## CoFeMn₂ [I4/mmm, no. 139]
DFT-PBEsol results
remark: doubtful
calculated band-gap energy: 0.00 eV

## S₂SeY₃ [P3̄m1, no. 164], La-for-Y substitution (next to 6 S), substitution level 1/12
PET-OMat-S (machine-learned potential) results
ΔE_sub: -0.22 eV

## Pt₃Ru₂ (101̄1) surface [R3̄m, no. 166], thickness t = 9.4 Å
DFT-r2SCAN results
electron work function: 5.08 eV

## Ca2MgO3 [P-3m1], (11-20) surface, 6.5 Å film
DFT (LDA) results
valence band maximum below the vacuum level: 3.91 eV